First-principles data

Crystal	Symmetry	Case	Theory	Remark	Result
monoclinic HfO2	-	Sc_Hf center, spin state with total moment 1 μB for defect charge 0 and 0 μB for defect charge -1	hybrid DFT (HSE06)	the same atoms are lower as another defect	mass-weighted lattice relaxation ΔQ between the 0 and -1 charge states 2.96 amu^½ Å; largest atomic displacement between the 0 and -1 charge states 0.15 Å
Si	-	Sn_Si–H_i center, total magnetization (μB): 0 for q = +1, 1 for q = 0, metastable minimum for q = +1	DD-r2SCAN	one charge is never the lowest (negative U)	mass-weighted lattice relaxation ΔQ between the +1 and 0 charge states 1.74 amu^½ Å; largest atomic displacement between the +1 and 0 charge states 0.14 Å
β-Si3N4	P63/m	As_Si center, spin state with total moment 1 μB for defect charge -2 and 0 μB for defect charge -3	DFT (r2SCAN)	it has rearranged away from the named sites; one charge is never the lowest (negative U)	mass-weighted lattice relaxation ΔQ between the -2 and -3 charge states 2.69 amu^½ Å; largest atomic displacement between the -2 and -3 charge states 0.26 Å
alpha-quartz SiO2	P3221	S on O's site next to a vacancy of O, net spin 1 μB at charge -1 and 0 μB at charge -2, in a metastable form at charge -1	HISS	the same atoms are lower as another defect; it has rearranged away from the named sites	mass-weighted lattice relaxation ΔQ between the -1 and -2 charge states 10.73 amu^½ Å; largest atomic displacement between the -1 and -2 charge states 1.00 Å
4H-SiC	P63mc	H_i–H_i center, spin state with total moment 1 μB for defect charge -1 and 0 μB for defect charge -2	HISS	one charge is never the lowest (negative U); the pair isn't bound at some charges	mass-weighted lattice relaxation ΔQ between the -1 and -2 charge states 1.14 amu^½ Å; largest atomic displacement between the -1 and -2 charge states 0.25 Å